Within r2SCAN-D4/SMD//B3LYP-D4, the aqueous reaction HF + SiF2(OH)(NHSiH3) → SiH3(NH2) + SiF3(OH) (undissociated molecules at 1 mol/L in pure water, no explicit solvent) (remark: checked against only a few measurements; the continuum hydrates HF too weakly) is found to have a Gibbs energy of reaction at 25 °C of -58.7 kJ/mol.
Within harmonic transition-state theory on optB88-vdW//rev-vdW-DF2, the dissociation of adsorbed CHOH into adsorbed COH and H on the Co/Si-terminated CoSi(100) surface (remark: the same calculation in rev-vdW-DF2 missed its lab check on barriers) is found to have a log10 of the forward rate constant in s⁻¹ (200 °C) of 6.0, a log10 of the forward rate constant in s⁻¹ (300 °C) of 7.3, a log10 of the forward rate constant in s⁻¹ (400 °C) of 8.1 and a log10 of the backward rate constant in s⁻¹ (300 °C, per site at unit coverages) of 10.6.
Within ωB97M-V//ωB97X-D3(BJ), the gas-phase formation of SiCl(CH$_3$)$_3$ and CH$_4$ from Si(CH$_3$)$_4$ and HCl by protonolysis is found to have a reaction enthalpy at 298 K of -114.0 kJ/mol, a Gibbs energy of reaction at 100 °C and 1 bar of -116.7 kJ/mol, a Gibbs energy of reaction at 200 °C and 1 bar of -117.1 kJ/mol, a Gibbs energy of reaction at 300 °C and 1 bar of -117.3 kJ/mol and a Gibbs energy of reaction at 400 °C and 1 bar of -117.4 kJ/mol.
the H-elimination step cyclo[C(CC)CHCHCCHCH]* → cyclo[C(CC)CCHCCHCH]* + H* on an Ru(10$\bar{1}$1) slab was studied in r2SCAN+rVV10//rev-vdW-DF2 (remark: not checked against measurements), where its reaction energy (each species adsorbed separately) equals 0.06 eV.
initially bare RuAl(110), after adsorbing 4.0 F per nm² (1.00 nm² cell) was studied in RPBE//r2SCAN+rVV10 (remark: a rebuilt layer, which a real surface needn't reach; r2SCAN+rVV10 missed its lab check on level shifts; r2SCAN+rVV10's magnetism here may be an artefact), where its work function equals 4.94 eV and its change in work function from the unmodified surface equals 0.36 eV.
LiTaO$_3$ (R3c) (LiNbO3-type structure, in tension along [0001], other stresses relaxed) was studied in r2SCAN (remark: not checked against measurements; in r2SCAN an instability sets in before the peak), where its engineering tensile strain at the peak stress equals 20 %.
NH on Se's site in free-standing monolayer 1T-PtSe2 was studied in r2SCAN+rVV10 (remark: a lower bound, as the guest's own compounds aren't counted; not checked against measurements), where its formation energy when neutral (Pt-rich, with N from N2 gas and H from H2 gas) equals 0.74 eV and its formation energy when neutral (Se-rich, with N from N2 gas and H from H2 gas) equals 1.27 eV.
Within harmonic transition-state theory on rev-vdW-DF2, the reaction Cu(iPr-amd)* → Cu* + iPr-amd* on Al-terminated θ-CuAl2(001) (iPr-amd: N,N'-diisopropylacetamidinate) (remark: this method missed its lab check on barriers; the saddle has no imaginary mode on a rigid slab) is found to have a log10 of the forward rate constant in s⁻¹ (200 °C) of 5.9, a log10 of the forward rate constant in s⁻¹ (300 °C) of 7.0, a log10 of the forward rate constant in s⁻¹ (400 °C) of 7.8 and a log10 of the reaction probability per collision from the gas (300 °C) of 0.0.
Within ωB97M-V//ωB97X-D3(BJ), the gas-phase reaction CH3C(O)OH + Si(OH)3(Si(OH)3) → SiH(OH)3 + Si(OH)3(OC(O)(CH3)) (second reactant: a molecular model of an oxygen vacancy, which is an Si-Si bond; surface modeled: silica) is found to have a Eckart tunneling factor at the highest transition state (100 °C) of 1.1, a Eckart tunneling factor at the highest transition state (200 °C) of 1.1, a Eckart tunneling factor at the highest transition state (300 °C) of 1 and a Eckart tunneling factor at the highest transition state (400 °C) of 1.
Within r2SCAN+rVV10, the AbA BcB CbC BaB polytype of 4-layer MoS$_2$ (sites lettered from the bottom, anions in capitals) (remark: not checked against measurements) is found to have an interlayer binding energy (per interface) of 22.12 meV/Å², an electrostatic potential step (vacuum above minus below) of -111.2 mV and an out-of-plane 2D polarization (positive upward) of -0.985 pC/m.
the aqueous conversion of [La(HO2)(OH)(H2O)6]⁺ (distorted capped square antiprismatic, singlet, ligand bound by 1 O and 1 OH, protonated at coordinated O) to [La(HO2)(OH)(H2O)3]⁺ (trigonal prismatic, singlet, ligand bound by 1 O and 1 OH, protonated at coordinated O) (balanced by liquid water; ligand, in any protonation state: peroxide) was studied in r2SCAN-D4/SMD//B3LYP-D4 with no outer waters (remark: not checked against measurements), where its standard Gibbs energy change at 25 °C equals 1.9 kJ/mol.
Within scalar-relativistic r2SCAN, the isolated neutral Pd–Cd diatomic system (lowest electronic state found) is found to have an energy of the next electron configuration found above the lowest (0.35 Å apart) of 0.41 eV, an energy of the next electron configuration found above the lowest (0.4 Å apart) of 0.25 eV, an energy of the next electron configuration found above the lowest (0.45 Å apart) of 0.76 eV, an energy of the next electron configuration found above the lowest (0.9 Å apart) of 0.32 eV, an energy of the next electron configuration found above the lowest (1 Å apart) of 0.61 eV and an energy of the next electron configuration found above the lowest (1.1 Å apart) of 0.06 eV.
the vapor-phase elimination of atomic F from AsFBr to give AsBr was studied in B2GP-PLYP-D3(BJ)//ωB97X-D3(BJ) (remark: not checked against measurements), where its bond dissociation energy at 0 K equals 4.27 eV.
the gas-phase DI channel e⁻ + CHI$_3$ → 2e⁻ + CHI$_2$⁺ + I was studied in CCSD(T)//ωB97X-D3(BJ), where its thermochemical threshold energy at 0 K equals 9.60 eV.
An O atom (bonded to H and C, and to Co of the surface) of intact adsorbed MeOH on clean (0001) surface of cobalt (coverage 1.19 per nm²) was studied in PBEsol ΔSCF on r2SCAN+rVV10 geometries (remark: not checked against measurements), where its core-level O 1s binding-energy shift (relative to O bonded to H and C in gaseous MeOH, after adding the adsorbate-free surface's work function) equals -0.96 eV.
an H2O impurity (one molecule, intact or as two OH) in amorphous 3:2:1 In-Ga-Zn oxide (at a site beside a void where it rests at charge 0 as two hydroxyls, with O bonded to Ga at 1.92 Å, In at 2.19 Å, In at 2.40 Å, and O bonded to In at 2.07 Å, In at 2.13 Å, Fermi level at the conduction band minimum, against water vapour) was studied in HSE06 (remark: a learned potential made the glass; not checked against measurements, and a related check on crystals missed; without dispersion; one site in one model), where its formation energy (charge 0) equals -1.18 eV.